Calculated properties

dried amorphous SiO2, with strained, exposed Si and 1.4 free OH per nm², Al atom (in C2H6Al; bonded to 2 C, and to 2 O of the surface) of reacted AlMe3 (split into C2H6Al (on O) and CH3 (on Si)), coverage 0.69 per nm² by r2SCAN ΔSCF on r2SCAN+rVV10 geometries (remark: not checked against measurements; one small patch, and a learned potential made the glass; the surface is metastable, as it has a lower form; other products may be lower) -> Al 2p3/2 XPS binding energy relative to that of Al with 3 C neighbours in trimethylaluminium vapour -0.29 eV, initial-state part of the Al 2p3/2 shift (relative to Al bonded to 3 C in gaseous AlMe3) 0.58 eV, final-state (screening) part of the Al 2p3/2 shift (relative to Al bonded to 3 C in gaseous AlMe3) -0.87 eV